Computed values

compound & symmetry & method & volume [Å³ per atom] \\
\hline
Sc2Sn3N4 & No. 164 & r2SCAN & 14.7 \\
tin ditelluride (SnTe2) & No. 205 & PBEsol & 34.8 \\